Relaxed structures from a DFT study of PtF3 adsorbed on Pt(111)

They can include metastable forms and reference structures, such as a clean host or a free molecule. Learned potentials proposed many of the starting structures, and made any amorphous part.

A slab (F3Pt77), relaxed in rev-vdW-DF2 with the first 38 atoms held:
80
Lattice="12.1874 0 0 -6.0937 10.5546 0 0 0 25" pbc="T T F"
Pt 0 0 6
Pt 4.811 0.555 6
Pt 9.622 1.111 6
Pt 2.245 1.667 6
Pt 7.056 2.222 6
Pt -0.321 2.777 6
Pt 4.49 3.333 6
Pt 9.301 3.889 6
Pt 1.924 4.444 6
Pt 6.735 5 6
Pt -0.641 5.555 6
Pt 4.169 6.111 6
Pt -3.207 6.666 6
Pt 1.604 7.222 6
Pt 6.414 7.777 6
Pt -0.962 8.333 6
Pt 3.849 8.888 6
Pt -3.528 9.444 6
Pt 1.283 9.999 6
Pt 3.207 0.37 8.283
Pt 8.018 0.926 8.283
Pt 0.641 1.481 8.283
Pt 5.452 2.037 8.283
Pt 10.263 2.592 8.283
Pt 2.886 3.148 8.283
Pt 7.697 3.703 8.283
Pt 0.321 4.259 8.283
Pt 5.132 4.814 8.283
Pt -2.245 5.37 8.283
Pt 2.566 5.925 8.283
Pt 7.377 6.481 8.283
Pt 0 7.036 8.283
Pt 4.811 7.592 8.283
Pt -2.566 8.147 8.283
Pt 2.245 8.703 8.283
Pt -5.132 9.258 8.283
Pt -0.321 9.814 8.283
Pt 4.49 10.369 8.283
Pt 1.603 0.186 10.536
Pt 3.849 1.848 10.537
Pt 8.657 2.411 10.545
Pt 1.282 2.962 10.531
Pt 3.527 4.628 10.537
Pt 0.96 5.735 10.537
Pt -1.6 6.852 10.537
Pt 3.209 7.405 10.532
Pt -4.17 7.967 10.538
Pt 0.644 8.518 10.529
Pt 5.45 9.069 10.538
Pt -1.92 9.63 10.538
Pt 6.42 0.754 10.557
Pt 11.215 1.293 10.556
Pt 6.093 3.517 10.553
Pt -1.299 4.074 10.557
Pt 8.339 5.188 10.554
Pt 5.785 6.279 10.565
Pt 2.891 10.192 10.557
Pt 0.028 -0.001 12.835
Pt 4.802 0.561 12.838
Pt 9.658 1.075 12.849
Pt 2.248 1.675 12.835
Pt -0.283 2.791 12.824
Pt 4.462 3.339 12.824
Pt 9.34 3.908 12.849
Pt 1.923 4.457 12.838
Pt -0.628 5.573 12.837
Pt 4.139 6.125 12.838
Pt -3.191 6.708 12.823
Pt 1.603 7.227 12.831
Pt 6.421 7.816 12.839
Pt -0.958 8.343 12.833
Pt 3.853 8.87 12.837
Pt -3.518 9.462 12.838
Pt 1.268 9.976 12.826
Pt 7.04 2.201 12.852
Pt 6.691 5.069 12.85
F 9.356 1.48 15.043
Pt 8.173 3.079 15.011
F 6.988 4.676 15.034
F 8.197 3.097 16.933

A slab (F3Pt77), relaxed in rev-vdW-DF2 with the first 38 atoms held:
80
Lattice="12.1874 0 0 -6.0937 10.5546 0 0 0 25" pbc="T T F"
Pt 0 0 6
Pt 4.811 0.555 6
Pt 9.622 1.111 6
Pt 2.245 1.667 6
Pt 7.056 2.222 6
Pt -0.321 2.777 6
Pt 4.49 3.333 6
Pt 9.301 3.889 6
Pt 1.924 4.444 6
Pt 6.735 5 6
Pt -0.641 5.555 6
Pt 4.169 6.111 6
Pt -3.207 6.666 6
Pt 1.604 7.222 6
Pt 6.414 7.777 6
Pt -0.962 8.333 6
Pt 3.849 8.888 6
Pt -3.528 9.444 6
Pt 1.283 9.999 6
Pt 3.207 0.37 8.283
Pt 8.018 0.926 8.283
Pt 0.641 1.481 8.283
Pt 5.452 2.037 8.283
Pt 10.263 2.592 8.283
Pt 2.886 3.148 8.283
Pt 7.697 3.703 8.283
Pt 0.321 4.259 8.283
Pt 5.132 4.814 8.283
Pt -2.245 5.37 8.283
Pt 2.566 5.925 8.283
Pt 7.377 6.481 8.283
Pt 0 7.036 8.283
Pt 4.811 7.592 8.283
Pt -2.566 8.147 8.283
Pt 2.245 8.703 8.283
Pt -5.132 9.258 8.283
Pt -0.321 9.814 8.283
Pt 4.49 10.369 8.283
Pt 1.606 0.182 10.539
Pt 6.418 0.739 10.538
Pt 11.23 1.285 10.539
Pt 3.854 1.848 10.532
Pt 8.664 2.397 10.537
Pt 1.288 2.957 10.536
Pt -1.275 4.065 10.539
Pt 0.965 5.738 10.536
Pt 5.785 6.291 10.546
Pt 0.649 8.511 10.532
Pt -1.916 9.626 10.539
Pt 2.894 10.177 10.53
Pt 6.108 3.525 10.558
Pt 3.538 4.633 10.556
Pt 8.348 5.177 10.554
Pt -1.615 6.844 10.564
Pt 3.22 7.393 10.559
Pt -4.16 7.958 10.554
Pt 5.47 9.055 10.558
Pt 0.014 0.014 12.841
Pt 4.83 0.558 12.838
Pt 9.637 1.11 12.837
Pt 2.258 1.671 12.836
Pt 7.073 2.209 12.838
Pt -0.305 2.769 12.838
Pt 4.493 3.303 12.826
Pt 9.333 3.858 12.826
Pt 1.915 4.429 12.833
Pt -0.603 5.538 12.841
Pt -3.118 6.673 12.85
Pt 1.596 7.232 12.838
Pt -0.924 8.357 12.835
Pt 3.843 8.921 12.829
Pt -3.501 9.472 12.823
Pt 1.299 10.005 12.833
Pt 6.743 4.963 12.851
Pt 4.129 6.106 12.85
Pt 6.411 7.813 12.851
F 4.631 6.155 15.04
Pt 6.608 6.387 15.01
F -3.605 6.617 15.033
F 6.605 6.414 16.932

A slab (F3Pt77), relaxed in rev-vdW-DF2 with the first 38 atoms held:
80
Lattice="12.1874 0 0 -6.0937 10.5546 0 0 0 25" pbc="T T F"
Pt 0 0 6
Pt 4.811 0.555 6
Pt 9.622 1.111 6
Pt 2.245 1.667 6
Pt 7.056 2.222 6
Pt -0.321 2.777 6
Pt 4.49 3.333 6
Pt 9.301 3.889 6
Pt 1.924 4.444 6
Pt 6.735 5 6
Pt -0.641 5.555 6
Pt 4.169 6.111 6
Pt -3.207 6.666 6
Pt 1.604 7.222 6
Pt 6.414 7.777 6
Pt -0.962 8.333 6
Pt 3.849 8.888 6
Pt -3.528 9.444 6
Pt 1.283 9.999 6
Pt 3.207 0.37 8.283
Pt 8.018 0.926 8.283
Pt 0.641 1.481 8.283
Pt 5.452 2.037 8.283
Pt 10.263 2.592 8.283
Pt 2.886 3.148 8.283
Pt 7.697 3.703 8.283
Pt 0.321 4.259 8.283
Pt 5.132 4.814 8.283
Pt -2.245 5.37 8.283
Pt 2.566 5.925 8.283
Pt 7.377 6.481 8.283
Pt 0 7.036 8.283
Pt 4.811 7.592 8.283
Pt -2.566 8.147 8.283
Pt 2.245 8.703 8.283
Pt -5.132 9.258 8.283
Pt -0.321 9.814 8.283
Pt 4.49 10.369 8.283
Pt 1.603 0.173 10.545
Pt 6.415 0.733 10.529
Pt 8.668 2.398 10.537
Pt 6.097 3.51 10.531
Pt -1.281 4.063 10.532
Pt 3.532 4.623 10.538
Pt 8.342 5.173 10.539
Pt 0.96 5.733 10.535
Pt -1.601 6.844 10.537
Pt 3.204 7.398 10.54
Pt 0.637 8.514 10.537
Pt 2.885 10.179 10.537
Pt 11.235 1.274 10.556
Pt 3.841 1.844 10.557
Pt 1.291 2.947 10.557
Pt 5.782 6.304 10.564
Pt -4.167 7.952 10.554
Pt 5.452 9.064 10.553
Pt -1.938 9.618 10.558
Pt 4.853 0.55 12.826
Pt 9.617 1.107 12.84
Pt 2.271 1.713 12.849
Pt 7.069 2.211 12.831
Pt -0.338 2.797 12.828
Pt 4.516 3.342 12.833
Pt 9.307 3.876 12.839
Pt 1.922 4.469 12.832
Pt 6.752 4.96 12.835
Pt -0.638 5.548 12.837
Pt 4.147 6.094 12.839
Pt -3.185 6.634 12.824
Pt 1.595 7.22 12.835
Pt 6.39 7.701 12.849
Pt -0.947 8.32 12.839
Pt 3.82 8.881 12.824
Pt 1.288 9.993 12.836
Pt 12.167 0.017 12.851
Pt -3.487 9.437 12.851
F 2.072 1.244 15.041
F 6.585 8.149 15.034
Pt -4.812 9.973 15.013
F -4.819 9.971 16.936
